When the neutral v_Ti defect in ZrTiSn (space group P31m) (27-atom cell) is calculated with optB88-vdW, the density of states N(E) averaged over approximately EF ± 0.4 eV is 0.981 states/eV per atom.
We ran HSE03 on a two-dimensional crystal of Co2AsTe2 (space group P6_3/mmc) (3 layers) (remark: doubtful) and found that its WF is 4.99 eV.
When NaF3 (space group R-3m) is calculated with vdW-DF2, the C33 is 87.44 GPa, the C44 is 2.24 GPa and the ν_VRH is 0.408.
We ran DFT (LDA) on the neutral P_Na defect in Na2TlPS4 (space group I-42m) (32-atom cell) and found that its computed largest Eg near the Fermi energy is 1.350 eV and its computed energy gap between occupied and unoccupied states is 1.350 eV.
When BeCdSSe(11-20) surface (space group P3m1) (5.7 Å film) is calculated with DFT-r2SCAN, the computed minimum vertical band gap is 2.618 eV.
We ran DFT-HSE06 on Hf4GaSnN2(11-20) surface (space group P-6m2) (6.4 Å film) and found that its WF is 3.65 eV.
We ran DFT-PBEsol on Pd2GeO6 (space group C2/m) and found that its effective mass of electrons is 0.99 m0.
We ran DFT-r2SCAN on PdCuSn4 (space group Fmmm) and found that its length of lattice vector a is 9.356 Å, its b-axis length is 9.356 Å and its lattice parameter c is 11.67 Å.
We ran DFT-PBEsol on the Sb_Ti defect in Ba2ZrTiO6 (space group Fm-3m) (1 in 4) (remark: doubtful) and found that its net spin magnetic moment per cell is 0.330 μ_B and its highest spin moment of any atom is 0.063 μ_B.
When Mg8Au2Cu4AlGa (space group P2/m) is calculated with DFT (LDA), the density of states N(E) averaged over approximately EF ± 0.4 eV is 0.290 states/eV per atom.
When a (001)-oriented film of Ba2LaO3 (about 12 Å thick (on the ordered crystal's own axes)) is calculated with DFT-HSE06, the density of states N(E) averaged over approximately EF ± 0.2 eV is 0.254 states/eV per atom.
We ran DFT-r2SCAN on the Te_Zn defect in ZnGeO3 (space group Pnma) (1 in 8) and found that its substitution energy is 5.48 eV.
We ran r2SCAN+SOC on Sr8RhAu2(110) surface (space group C2/m) (7.6 Å film) and found that its WF is 2.59 eV.
When Y2Pt2Bi (space group P4/mbm) is calculated with DFT-r2SCAN (remark: doubtful), the density of states N(E) averaged over approximately EF ± 0.4 eV is 0.392 states/eV per atom.
We ran DFT-r2SCAN on the Al_Ge defect (site 3 of 3) in SnGe3 (space group R-3m) (16.7% Al) and found that its length of lattice vector a is 4.123 Å, its lattice parameter c is 42.21 Å, its mean dopant-site bond length (CN = 4) is 2.632 Å and its relative variation of the volume per atom is 0.215 %.
We ran DFT-HSE06 on CsMnBr3 (space group P63/mmc) (remark: not the ground state) and found that its formation energy per atom is -1.66 eV per atom.
When the Sc_Ca defect in CaCuF5 (space group C2/c) (1 in 4) is calculated with r2SCAN+D3(BJ)-ATM (remark: not the ground state; doubtful: it includes the strain energy of another functional's geometry), the substitution energy is -3.42 eV.
We ran vdW-DF3-opt2 on Hf6In2N(0001) surface (space group P-3m1) (15.3 Å film) and found that its WF is 4.46 eV.
We ran MACE-MPA-0 (machine-learned potential) on the (010) surface of TaW5Mo (space group Fmm2) (11.2 Å film) and found that its surface energy γ is 3.12 J m-2.
We ran DFT-r2SCAN on AlB2-type ScZn2(11-20) surface (4.3 Å film) and found that its density of states N(E) averaged over approximately EF ± 0.2 eV is 1.029 states/eV per atom.
When a neutral Pt vacancy (site 1 of 2) in CaPt2 (space group P63/mmc) (36-atom cell) is calculated with DFT-r2SCAN, the density of states N(E) averaged over approximately EF ± 0.4 eV is 0.484 states/eV per atom.
When the (100) surface of CaCo2As2 (space group P4/nmm) (8.1 Å film) is calculated with DFT (LDA), the WF is 3.95 eV.
We ran PET-OMat-S (machine-learned potential) on SrAg2Al2 (space group P4/nmm) (remark: without LO-TO splitting) and found that its highest optical phonon frequency at Γ is 251 cm^-1.
We ran r2SCAN+SOC on KTlS(100) surface (space group P2_1/m) (22.2 Å film) and found that its E_vac − E_CBM is 1.71 eV.